DFT results

Q: What does DFT-LDA give for InGaAs2 (Amm2) (remark: doubtful: it includes the strain energy of another functional's geometry)?
A: The formation energy is -0.27 eV atom⁻¹.

Q: What does WC give for SnSiGe2O8 (C2) (remark: doubtful: it includes the strain energy of another functional's geometry)?
A: The formation energy is -1.82 eV atom⁻¹.

Task: estimate the GGA-PBE result for cubic double perovskite Sr2CrReO6 (remark: doubtful).
Answer: formation energy -2.29 eV atom⁻¹

Q: What does PET-OMat-S (machine-learned potential) give for Cs2SnI4Cl2 (I4/mmm)?
A: The formation energy is -1.26 eV atom⁻¹.

Task: estimate the r²SCAN+rVV10 result for Al2PO5 (P-1) (remark: doubtful: it includes the strain energy of another functional's geometry).
Answer: formation energy -2.82 eV atom⁻¹

Task: estimate the GGA-PBE result for InGa2Al2AsP4 (Cm).
Answer: formation energy -0.44 eV atom⁻¹

Task: estimate the r²SCAN+rVV10 result for HfSeS (C2/m) (remark: doubtful: it includes the strain energy of another functional's geometry).
Answer: formation energy -1.72 eV atom⁻¹

Q: What does MACE-MPA-0+D3(BJ) (machine-learned potential) give for GaAl3As4 (Cc)?
A: The formation energy is -0.40 eV atom⁻¹.

Task: estimate the GGA-PBEsol result for InGaPSb (R3m).
Answer: formation energy -0.05 eV atom⁻¹

Task: estimate the GGA-PBEsol result for a two-dimensional crystal of Ta3Te2S4.
Answer: formation energy -0.82 eV atom⁻¹

Task: estimate the MACE-MPA-0+D3(BJ) (machine-learned potential) result for Mg2Zn3O5 (R3m).
Answer: formation energy -2.07 eV atom⁻¹

Task: estimate the optB88-vdW result for TaNbW2Se8 (Pmm2).
Answer: formation energy -0.69 eV atom⁻¹